First-principles data

* thermal ALD of Ru on Ru(10-15) from Ru(trimethylenemethane)(CO)3, followed by CH3OH, doses: 10 Pa for 2 s then 100 Pa for 10 s, with 5 s purges, tmm: trimethylenemethane: a mean-field microkinetic model on optB88-vdW//rev-vdW-DF2 (worse than guessing on published processes) (remark: this model missed its lab check; every site acts as a step edge in the model; the precursor already loosens a ligand as it lands; the model has no sink for the precursor's carbon, so any that stays limits growth; no growth of Ru, with solid C favoured; that may be false, as this functional puts deposition too far uphill) net Ru growth per cycle (200 °C) 0.00 atoms/nm², net Ru growth per cycle (300 °C) 0.00 atoms/nm², net Ru growth per cycle (400 °C) 0.00 atoms/nm²
* WC (#187), freestanding [2-1-10]-oriented nanowire, 0.85 nm in diameter,, 16-atom W8C8 repeat unit, axial transport at 300 K: RPBE on rescaled r²SCAN geometries (remark: not checked against measurements; functionals differ widely on its moments; its moments gain little, and may vanish with more k-points) ballistic conductance 5.04 G₀, ballistic conductance per cross-sectional area 0.672 ×10¹⁵ S/m², ratio to the bulk's ballistic conductance per area 2.44, ratio to the bulk's conductivity (at the same constant relaxation time) 2.78, share of the ballistic conductance in the majority spin channel 54 %
* CH2CHCH2NC on Ni-terminated δ-Ni2Si(100), indexed with b < a < c: rev-vdW-DF2 net Bader charge on the adsorbate -0.23 e, work function change on adsorption (one adsorbate per 1.05 nm²) -0.57 eV, highest harmonic wavenumber of the adsorbate 3118 cm-1
* V_O in amorphous In-Zn-O (In:Zn = 1:3 at. ratio), independent structural model 6 with 153 atoms: DD-PBE0 + transition-state theory with r²SCAN prefactors (remark: a learned potential made the glass; not checked against measurements; corrected for the glass's own relaxation) activation energy of the defect's diffusivity (charge +2, 100 to 400 °C) 1.41 eV, log10 of the diffusivity's Arrhenius prefactor in cm²/s (charge +2, 100 to 400 °C) -0.2
* Sn-site B in free-standing 1T-SnS2 single layer: HSE06 (remark: such sites, shapes and spins missed their lab check) net spin moment (charge +2) 1 μB, distance from the B atom to its nearest neighbour, S (charge +2) 1.91 Å, Bader charge of the B atom (charge +2) 1.59 e, net spin moment (charge +1) 0.0 μB, distance from the B atom to its nearest neighbour, S (charge +1) 1.91 Å, Bader charge of the B atom (charge +1) 1.56 e
* reaction 1/2 [IrCl3]2(g) + 1/2 Si2H6(g) → IrSi(s) + 3 HCl(g): optB88-vdW//rev-vdW-DF2 (remark: this method missed its lab check, putting depositions too far uphill) electronic reaction energy -3.15 eV, reaction free energy with each gas at 1 bar (200 °C) -4.35 eV, reaction free energy with each gas at 1 bar (300 °C) -4.59 eV, reaction free energy with each gas at 1 bar (400 °C) -4.83 eV
* isolated neutral Na–Hg diatomic system, energetically lowest electronic state obtained: scalar-relativistic r²SCAN highest occupied orbital energy (0.25 Å apart) -2.72 eV, highest occupied orbital energy (0.3 Å apart) -2.60 eV, highest occupied orbital energy (0.35 Å apart) -3.64 eV, highest occupied orbital energy (0.4 Å apart) -4.98 eV, highest occupied orbital energy (0.45 Å apart) -5.42 eV, highest occupied orbital energy (0.5 Å apart) -6.14 eV
* glassy SiO2 of low density, one Xe atom, static structure, most stable location in one simulation box, center-to-nearest-atom distance in undisturbed glass: 3.6 Å, shortest contact: Xe···O 3.62 Å: r²SCAN+rVV10 (remark: the glass is a bond-switching model) Bader charge of Xe 0.02 e, largest displacement of an atom of the glass 0.02 Å, strain energy of the glass 0.00 eV